{"compound": "TiBr4 + SiH2Cl2 → TiHBr3 + SiHBrCl2 (gas-phase ligand exchange)", "method": "ωB97X-D3(BJ)", "Ti-Br distance (reacting bond in the first reactant) [Å]": 2.30, "Ti-Br Mayer bond order (reacting bond in the first reactant)": 1.24, "Hirshfeld charge on the Ti in the first reactant [e]": 0.30, "Si-H distance (reacting bond in the second reactant) [Å]": 1.47, "Si-H Mayer bond order (reacting bond in the second reactant)": 0.94, "Hirshfeld charge on the Si in the second reactant [e]": 0.35}
{"compound": "amorphous SiO2 with 4.1 OH/nm²", "system": "reaction O-H* + Ru(C6H6)(chd) → O-Ru(C6H6)(chd·H)* (Ru(C6H6)(chd) = (benzene)(1,3-cyclohexadiene)ruthenium) at a full inhibitor layer of bis(dimethylamino)dimethylsilane (bound by SiMe2(NMe2)2 + H* → SiC4H12N* + C2H7N; 2.1 per nm²), 1.45 nm² cell", "method": "optB88-vdW//r2SCAN+rVV10", "remark": "not checked against measurements; one patch of a glass that a learned potential made; the slab has a lower form", "transition-state energy (relative to the separated reactants) [eV]": 1.14, "activation barrier (from the adsorbed state) [eV]": 2.17, "shift of the transition-state energy by the inhibitor (inhibited less uninhibited surface, each at its best site) [eV]": 1.66, "reaction energy (from the separated reactants to the adsorbed products) [eV]": 0.30}
{"compound": "elementary step *Ti(NH)Cl → *Ti(HCl)N on the N/Ti-terminated (100) surface of TiN", "method": "rev-vdW-DF2", "remark": "this method missed its lab check; probably too high; no saddle, and the path may rise further; a reactant or product has no intact minimum", "energy of the proposed path's top above the adsorbed reactant [eV]": 2.96}
{"compound": "gas-phase dissociative ionization e⁻ + Ti(iPr)Cl3 → TiCl3 + iPr⁺ + 2 e⁻", "method": "PBE0-D3(BJ)//ωB97X-D3(BJ)", "remark": "not checked against measurements", "thermochemical threshold energy at 0 K [eV]": 9.30}
{"compound": "Si0.5Ge0.5(100)-(2×1), with one H on each dimer atom, after adsorbing 6.5 O per nm²", "system": "removal of one surface atom as SiH(g), 1.23 nm² cell", "method": "r2SCAN+rVV10", "remark": "not checked against measurements; a rebuilt layer, which a real surface needn't reach; an upper bound; one random arrangement of the alloy", "removal energy (at the easiest site found, with any ligands taken from the surface) [eV]": 6.69}
{"compound": "reaction Si3H8* + Cl* → SiH3SiH2SiH2* + HCl* on Mo/Si-terminated tetragonal MoSi2(110)", "method": "harmonic transition-state theory on rev-vdW-DF2", "remark": "this method missed its lab check on barriers; an adsorbate has partly split", "log10 of the forward rate constant in s⁻¹ (200 °C, per site at unit coverages)": 2.0, "log10 of the forward rate constant in s⁻¹ (300 °C, per site at unit coverages)": 4.0, "log10 of the forward rate constant in s⁻¹ (400 °C, per site at unit coverages)": 5.3}
{"compound": "hydrogenated amorphous carbon (a-C:H) with 36% H (modelled as C96H54)", "system": "one H2O molecule", "method": "transition-state theory on rev-vdW-DF2 on r2SCAN+rVV10 geometries", "remark": "not checked against measurements; the glass is a bond-switching model; for the intact gas, which may also react with the glass; uncertain by an order of magnitude or more; a real film may be far more permeable", "log10 of the permeability in mol/(m s Pa) (dilute gas, 200 °C, median over 5 cells)": -27.1, "log10 of the permeability in mol/(m s Pa) (dilute gas, 400 °C, median over 5 cells)": -23.5}
{"compound": "inward diffusion of C at the Al-terminated RuAl(100) surface", "system": "1.4 C atoms/nm², from its most stable site on the surface to that up to 2.15 Å deep", "method": "rev-vdW-DF2", "remark": "not checked against measurements", "overall barrier (without zero-point energy) [eV]": 1.55, "zero-point correction to the barrier [eV]": -0.01, "rate prefactor (300 °C) [s⁻¹]": 7.2e+12}
{"compound": "reaction AlH3* + CuCl* → AlH3Cl* + Cu* on Cu(111)", "method": "optB88-vdW//rev-vdW-DF2", "remark": "this method puts whole depositions too far uphill", "reaction energy (each species adsorbed separately) [eV]": -0.37}
{"compound": "HCO(ads) → CO(ads) + H(ads) on Si-terminated NbSi2(10-12)", "method": "r2SCAN+rVV10//rev-vdW-DF2", "remark": "not checked against measurements", "reaction energy (each species adsorbed separately) [eV]": -0.23}
{"compound": "amorphous InGaZnO4 of low density (5.24 g/cm³)", "system": "Ga atom (bonded to 4 O at 1.80 to 1.90 Å) (the lower in coupling of 2 such), defect-free, quenched sample 5", "method": "r2SCAN with semicore states", "remark": "such values missed their lab check; a learned potential made the glass", "quadrupole coupling C_Q of ⁷¹Ga [MHz]": -14.4}
{"compound": "H interstitial in amorphous In-Ga-O (In:Ga = 1:5)", "system": "charge +1, as a hydroxyl whose O is bonded to Ga at 2.00 Å, In at 2.22 Å, In at 2.32 Å, with the next O 1.78 Å from H", "method": "r2SCAN", "remark": "a learned potential made the glass; this method's wavenumbers just missed their lab check", "harmonic O-H stretch wavenumber [cm-1]": 3214, "O-H bond length [Å]": 0.991, "Bader charge of H [e]": 0.62}
{"compound": "gadolinium-doped wurtzite Al0.83Sc0.17N (16.7% of cation sites)", "system": "stress-free, one quasi-random Al32Sc8Gd8N48 cell", "method": "r2SCAN", "remark": "the same calculation in r2SCAN+rVV10 missed its lab check", "electromechanical coupling kt² [%]": 12.9}
{"compound": "bimolecular gas-phase abstraction step CH3 + RuOF4 → CH3F + RuOF3", "method": "r2SCAN-D4//ωB97X-D3(BJ)", "remark": "the same calculation in ωB97M-V missed its lab check on transition metals' reaction enthalpies", "reaction enthalpy at 298 K [kJ/mol]": -117.5}
{"compound": "reaction 1/3 IrAl(s) + Al(CH3)2Cl(g) → 1/3 AlCl3(s) + 1/3 IrAl3(s) + 1/2 C(s) + 3/2 CH4(g)", "method": "RPBE//rev-vdW-DF2", "remark": "this method missed its lab check, putting depositions too far uphill", "electronic reaction energy [eV]": -0.86, "reaction free energy with each gas at 1 bar (200 °C) [eV]": -0.71, "reaction free energy with each gas at 1 bar (300 °C) [eV]": -0.69, "reaction free energy with each gas at 1 bar (400 °C) [eV]": -0.66}
{"compound": "non-crystalline In–Ga–Zn oxide with [In]:[Ga]:[Zn] = 1:3:2", "system": "Ga atom (bonded to 4 O; 3.13 Å from the defect) at interstitial H (charge -1; as a hydroxyl; nearest metals Ga at 2.4 Å, Zn at 2.6 Å, In at 3.0 Å, Ga at 3.1 Å and Zn at 3.3 Å)", "method": "r2SCAN", "remark": "such values missed their lab check; a learned potential made the glass; metals trap two of the electrons, and in HSE06 such forms are almost never as stable as charge +1; includes a lasting rearrangement of the glass", "quadrupole coupling C_Q of ⁷¹Ga [MHz]": 9.6, "field-gradient asymmetry η": 0.67}
{"compound": "amorphous In-Ga oxide (In:Ga = 3:1)", "system": "In atom (bonded to 6 O; 3.60 Å from the defect) at interstitial H (charge -1; as a hydroxyl; nearest metals In at 2.5 Å, In at 2.7 Å, In at 2.7 Å, In at 2.7 Å and In at 2.8 Å)", "method": "HSE06 on r2SCAN geometries", "remark": "such values missed their lab check, which had only other elements; a learned potential made the glass; it may ionize in a larger cell; metals trap two of the electrons, and in HSE06 such forms are almost never as stable as charge +1", "quadrupole coupling C_Q of ¹¹⁵In [MHz]": -191}
{"compound": "clean W(110)", "system": "C atom (in C5H5; bonded to H and 2 C, and to 2 W of the surface) of the adsorbed product of the step RuCp2 → Ru(C5H5)* + C5H5*, coverage 0.88 per nm²", "method": "r2SCAN+rVV10", "remark": "the product may have lower forms", "bond length C-H [Å]": 1.08, "shortest bond length C-C [Å]": 1.47, "longest bond length C-C [Å]": 1.48, "shortest bond length C-W (to the surface) [Å]": 2.44, "longest bond length C-W (to the surface) [Å]": 2.51, "height above the adsorbate-free surface's top heavy atom [Å]": 2.1}
{"compound": "gas-phase reaction CoCp(CO)(NH3) → CoCp(CO) + NH3", "method": "ωB97M-V//PBE0-D3(BJ)", "remark": "this method missed its lab check; a ground state's spin is unsure", "bond dissociation enthalpy at 298 K [kJ/mol]": 50.8, "Gibbs energy of reaction at 298 K and 1 bar [kJ/mol]": 16, "Gibbs energy of reaction at 500 K and 1 bar [kJ/mol]": -9, "Gibbs energy of reaction at 700 K and 1 bar [kJ/mol]": -34}
{"compound": "C2H2 on the bare p(2×2)-reconstructed Ge(100) surface with buckled dimers", "system": "coverage 0.78 per nm², intact", "method": "r2SCAN+rVV10", "vacuum level shift on adsorption [eV]": -0.24}
{"compound": "gaseous MgCpBr", "system": "name: bromo(cyclopentadienyl)magnesium", "method": "ωB97X-D3(BJ)", "Mg-C distance (center to ligand) [Å]": 2.290, "Mg-Br distance [Å]": 2.333, "Br-Mg-Cp angle [degrees]": 180}
{"compound": "one F atom replacing one O atom in amorphous In-Ga oxide (In:Ga atomic ratio 2:1)", "system": "at an O site originally bonded to In at 2.12 Å, In at 2.15 Å, In at 2.24 Å, In at 2.26 Å", "method": "r2SCAN", "remark": "a learned potential made the glass; not checked against measurements; one site in one model", "reaction energy of filling the O vacancy (negative if favourable) (from ½F2, charge 0 when empty and +1 when filled, Fermi level at the conduction band minimum) [eV]": -4.99, "reaction energy of filling the O vacancy (negative if favourable) (from ½F2, charge +2 when empty and +1 when filled, Fermi level at the conduction band minimum) [eV]": -4.60}
{"compound": "baddeleyite-type hafnia", "system": "Ru interstitial defect, charge +1, spin 1/2, about Ci symmetry, nucleus: O with 4 Hf at 2.15 to 2.28 Å, 2.67 Å from the atom with the most spin, mean of 2 alike", "method": "r2SCAN on HSE06 geometries", "remark": "the sign means little, as η is near 1", "quadrupole coupling eQVzz/h of ¹⁷O [MHz]": 1.10}
{"compound": "As DB (AsGaIn back-bonded) near Al2O3/In0.5Ga0.5As(001) with As termination", "system": "1.4 Å into the In0.5Ga0.5As from interface 2, the lower As-terminated (001) face of In0.5Ga0.5As against Al2O3, total charge 0, reaction: As• + NH3 → As-NH2 + H", "method": "r2SCAN", "remark": "one path at one site in one model; the bonds that change differ from those named; the released atom ends up bonded, not free; the products have a lower arrangement; not checked against measurements", "energy of the final state relative to the neutral dangling bond alone and NH3 in the gas [eV]": -0.53}
{"compound": "silicon–tantalum neutral-atom pair in isolation", "system": "lowest electronic state found, positive if the Ta end is positive", "method": "scalar-relativistic r2SCAN", "dipole moment (0.6 Å apart) [D]": 4.04, "dipole moment (0.7 Å apart) [D]": 3.94, "dipole moment (0.8 Å apart) [D]": 3.13, "dipole moment (0.9 Å apart) [D]": 2.60, "dipole moment (1 Å apart) [D]": 1.91, "dipole moment (1.1 Å apart) [D]": 2.18}
{"compound": "single ruthenium adatom on ruthenium (0001) with a quarter-monolayer nitrogen coverage", "method": "PBEsol", "remark": "functionals disagree on its spin; the added element's arrangement is assumed", "distance to the nearest N atom (at the easiest hop's saddle) [Å]": 1.85, "height above the clean surface's outermost atom (at the easiest hop's saddle) [Å]": 0.90, "Bader charge (at the easiest hop's saddle) [e]": 0.32, "magnitude of its Hirshfeld spin moment (at the easiest hop's saddle) [μB]": 0.00}
{"compound": "Ca/Ti co-substituted wurtzite AlN with cation-site fractions of 8.33% Ca and 8.33% Ti", "system": "(0001) film at +1% biaxial strain, one quasi-random Al40Ca4Ti4N48 cell", "method": "r2SCAN+rVV10", "remark": "not checked against measurements", "static permittivity perpendicular to c (at fixed strain)": 9.18, "static permittivity along c (at fixed strain)": 11.58}
{"compound": "a free-standing (011) film of 8 cation layers cut from monoclinic (P21/c) ZrO2", "system": "with 3 × (O added as a peroxide) on each face per 38 Å² cell", "method": "r2SCAN+rVV10", "remark": "not checked against measurements", "surface energy (mean of both faces, relative to the crystal and free O2 at 0 K) [J/m²]": 2.29, "energy relative to the bulk monoclinic (P21/c) phase and free O2 at 0 K [meV per cation]": 677.9, "energy change from the bare film (per O added as a peroxide, taking up O2, negative if favorable) [eV]": 0.386, "magnitude of the difference between its faces' vacuum levels [eV]": 0.01, "change in ionisation energy from the bare film (from the bulk band edge, mean of both faces) [eV]": 1.37}
{"compound": "orthorhombic Hf0.5Zr0.5O2(100) on amorphous Al2O3", "system": "model's 20 O atoms bonded to one Al, one Hf and one Zr in the orthorhombic Hf0.5Zr0.5O2 in a stack", "method": "PBEsol on HSE06 geometries", "remark": "atoms' shifts narrowly missed their lab check; one small model of the interface; the alloy is an ordered stand-in", "mean initial-state O 1s binding-energy shift (relative to the mean line inside the orthorhombic Hf0.5Zr0.5O2) [eV]": -0.27, "lowest initial-state O 1s binding-energy shift (relative to the mean line inside the orthorhombic Hf0.5Zr0.5O2) [eV]": -0.62, "highest initial-state O 1s binding-energy shift (relative to the mean line inside the orthorhombic Hf0.5Zr0.5O2) [eV]": 0.21}
{"compound": "gaseous SnH2(NMe2)", "system": "name: (dimethylamido)dihydridotin", "method": "ωB97M-V//ωB97X-D3(BJ)", "Sn 5p share of the extra electron's orbital in the relaxed anion [%]": 61, "Sn 5s share of the extra electron's orbital in the relaxed anion [%]": 21, "H 1s share of the extra electron's orbital in the relaxed anion [%]": 13, "root-mean-square radius of the extra electron's orbital in the relaxed anion [Å]": 1.9}
{"compound": "one Zr atom on a free-standing graphene monolayer with a divacancy and 4 substitutional O at its rim", "method": "RPBE on r2SCAN+rVV10 geometries", "remark": "the same calculation in r2SCAN+rVV10 missed its lab check", "energy relative to the free atom (at the transition state for passing through) [eV]": -3.69, "energy relative to an adatom on the pristine sheet (at the transition state for passing through) [eV]": -2.30}
{"compound": "bcc-Ta(110)/fcc-Al(111) heterostructure", "system": "listed from the bottom up, matched at 5:6 surface cells, strained by up to 2.3%, each crystal's close-packed rows turned from the last one's by 19°", "method": "PBEsol + Landauer transport", "remark": "the same calculation in r2SCAN missed its lab check; an idealized interface", "specific resistance [fΩ m²]": 0.995, "mean electron reflection probability (incident from the lower Ta) [%]": 64.3, "mean electron reflection probability (incident from the upper Al) [%]": 59.0, "Landauer conductance per area [×10¹⁵ S/m²]": 0.6199}